Simulation summary

Hf<sub>2</sub>Ti<sub>3</sub>Pt (R-3m, No. 166) was studied in PET-OMAD-S (machine-learned potential), where its formation enthalpy equals -0.43 eV/atom.
Ti6CN5 (P-6m2) was studied in hybrid DFT (HSE06), where its formation enthalpy equals -1.30 eV/atom.